Computed values

MgAu8Al2 (P-1), Hg substituting for Al, 1 in 6 by PET-MAD-S 1.6 (machine-learned potential) -> substitution energy E_sub 1.30 eV
disilicon carbide (Si₂C) (Cm, No. 8), N_C (site 1 of 4), 1 of 12 replaced by DFT (PBEsol) -> substitution energy E_sub 0.36 eV
Bi₂AgRuO₆ (R3, No. 146), neutral Fᵢ, 30-atom supercell, referenced to the pure elements by SevenNet-0 (machine-learned potential) -> ΔEf -1.56 eV
Co₃Si, slab model of the (100) surface, thickness t ≈ 8 Å by HSE12s -> magnetization M 1.47 μB/atom
ordered KMgAs₀.₅Sb₀.₅ (P4mm, No. 99) by hybrid DFT (HSE06) -> average electron effective mass 0.18 mₑ
RuNb₂ (P3̄m1, No. 164), (101̄0) facet, slab thickness = 7.8 Å by DFT (PBEsol) -> surface energy γ 2.85 J/m2
A15 Mo₃Ge (Pm3̄n, No. 223), vanadium replacing molybdenum, 1 of 24 replaced by DFT (r2SCAN) -> DOS near EF (about ±0.4 eV) 0.485 states/eV per atom
Al₂SrTe₄ (I422, No. 97), neutral Va_Te, 28-atom supercell, referenced to the pure elements by r²SCAN+rVV10 (remark: doubtful: it includes the strain energy of another functional's geometry) -> ΔEf 2.84 eV
TiSc₄N₅ (I4/mmm, No. 139), neutral Va_Ti, 50-atom supercell, referenced to the pure elements by DFT (PBEsol) -> ΔEf 5.22 eV
ordered Cd₀.₅Hg₀.₅S (P3m1, No. 156), Bi_S (next to 4 Cd), 1 of 16 replaced by DFT-LDA (remark: doubtful: the moment doesn't fit the electron count, so bands are partly filled on this k-mesh) -> total magnetization of the cell 0.667 Bohr magnetons, largest local spin magnetic moment μ_spin 0.333 Bohr magnetons
AlMn₂O₆, slab model of the (101̄0) surface, with a thickness of about 8 Å, orientation given in the ordered crystal's own axes by DFT (r2SCAN) -> DOS near EF (about ±0.2 eV) 0.268 states/eV per atom, spin polarisation in the vicinity of the Fermi level 100 %, largest local spin magnetic moment μ_spin 2.695 Bohr magnetons
HgNaPO₄ (Cmcm, No. 63), F_O (site 2 of 2), 1 of 16 replaced by DFT-LDA (remark: doubtful: it includes the strain energy of another functional's geometry) -> substitution energy E_sub 0.11 eV
Zn₂Ni₆N (Fm3̄m, No. 225), (111) facet, slab thickness = 4.2 Å by r²SCAN+rVV10 -> work function 5.32 eV
NbCo3 (R-3m) by DFT (r2SCAN) -> E_form -0.01 eV/atom; vs experiment: NbCo3 (phase not stated): formation enthalpy -14.1 kcal/mol, or -0.153 eV/atom (298 K)
ScMnSi (P4/nmm) by MACE-MPA-0 (machine-learned potential) -> c44 63.27 GPa, Hill-averaged Poisson ratio 0.252, longitudinal wave speed cL in a polycrystal 6.377 km/s, transverse acoustic velocity vT in polycrystalline form 3.673 km/s, ΘD (elastic) 480.5 K
CrLaF₆ (Fm3̄m, No. 225) by HISS -> calculated largest gap near EF 7.372 eV, calculated HOMO-LUMO gap 7.372 eV, largest local spin magnetic moment μ_spin 2.584 Bohr magnetons
AlGa₅P₄As₂ (Cm, No. 8), (010) facet, slab thickness = 5.8 Å by hybrid DFT (HSE06) -> calculated Eg^dir 1.233 eV
V₅S₄ (I4/m, No. 87) by HISS -> DOS near EF (about ±0.2 eV) 0.340 states/eV per atom
CrTlO₂Cl₂ (Pmm2, No. 25), free-standing 2D crystal, N = 2 layers by DFT (r2SCAN) (remark: doubtful) -> ionization potential 6.90 eV
rocksalt cadmium(II) sulfide (Fm3̄m, No. 225), Ru_Cd, 1 of 27 replaced by BLYP (remark: doubtful: the moment doesn't fit the electron count, so bands are partly filled on this k-mesh) -> calculated HOMO-LUMO gap 0.000 eV
ordered CdSn₀.₅Ge₀.₅As₂ (I4̄2m, No. 121), (100) facet, slab thickness = 8.8 Å by DFT (PBEsol) (remark: doubtful: the gap is so narrow that the bands may be crossed or inverted) -> calculated Eg^dir 0.037 eV
Ag₂Te₂S (C2/m, No. 12), (010) facet, slab thickness = 4.2 Å by DFT (r2SCAN) -> surface energy γ 0.27 J/m2
CdHg6SeTe4S2 (Cm) by DFT (PBEsol) -> E_form -0.20 eV/atom
ZnCr₄V₅ (P4/mmm, No. 123), (101) facet, slab thickness = 8.6 Å by r²SCAN+rVV10 -> DOS near EF (about ±0.2 eV) 1.018 states/eV per atom
cadmium silicon phosphide (CdSiP₂) (I4̄2d, No. 122), N_P, 1 of 16 replaced by DFT (r2SCAN) -> lattice parameter a 5.658 Å, c lattice constant 10.27 Å, average distance from the dopant site to its 4 nearest neighbors 2.129 Å, volumetric strain based on volume per atom -3.338 %
CuSrP (P6̄m2, No. 187), (112̄0) facet, slab thickness = 18.2 Å by hybrid DFT (HSE06) (remark: doubtful: it includes the strain energy of another functional's geometry) -> surface energy γ 0.91 J/m2
CoZr₆Si₂ (P31m, No. 157) by hybrid DFT (HSE06) -> DOS near EF (about ±0.4 eV) 0.789 states/eV per atom
RuNiLaGe₂ (I4̄m2, No. 119), (100) facet, slab thickness = 12.2 Å by SOGGA -> DOS near EF (about ±0.2 eV) 0.509 states/eV per atom
ZnSnSbBi (R3m) by DFT-LDA -> DOS near EF (about ±0.2 eV) 0.192 states/eV per atom, mean carrier speed at the Fermi energy 5.616 10⁵ m/s
PtSn₃S₃Se₅ (P3m1, No. 156), Bi_Pt, 1 of 4 replaced by hybrid DFT (HSE06) (remark: doubtful: it includes the strain energy of another functional's geometry) -> substitution energy E_sub 1.47 eV
TiSnBa₂O₆ (Fm3̄m, No. 225), Ga_Ti, 1 of 4 replaced by optB88-vdW -> calculated largest gap near EF 2.531 eV, calculated HOMO-LUMO gap 0.000 eV
Ga3Al2PAs4 (Cm), (010) surface, 6.0 Å film by DFT (PBEsol) -> ionization potential 5.24 eV